Calculations on S on O's site next to W on Hf's site in monoclinic HfO2 in P21/c (charge 0, spin 1, on the O site with 3 Hf at a mean 2.08 Å, about C1 symmetry, nucleus: Hf with 7 O at 2.04 to 2.23 Å, 3.49 Å from the atom with the most spin) with PBEsol on HSE06 geometries (remark: hardly checked against measurements for such a metal; the isotropic part lacks core polarization) yield a Hf-177 isotropic HFCC of 5.71 MHz and a dipolar ¹⁷⁷Hf hyperfine coupling constant T (A∥ = a_iso + 2T) of 0.27 MHz.